First-principles data

Within r2SCAN+rVV10, BaCdH2O2At2 (Cm) is found to have a hole mass (harmonic mean over directions) of 1.163 m_e.
Within PBEsol, Ta3In (P4/mmm, #123) is found to have a lowest optical phonon at the zone centre (negative if imaginary) of 110.2 cm⁻¹.
Within LDA, BaSiF6 (R-3m, #166) (+1% axial strain in the [0001] direction) (remark: without LO-TO splitting) is found to have a top optical phonon of 726 cm⁻¹.
ZrNi2Si2 (I4/mmm, #139) (under uniaxial strain of +1.5% in the [001] direction, other dimensions fixed) was studied in r2SCAN, where its resistivity at 300 K equals 13.1 μΩ cm.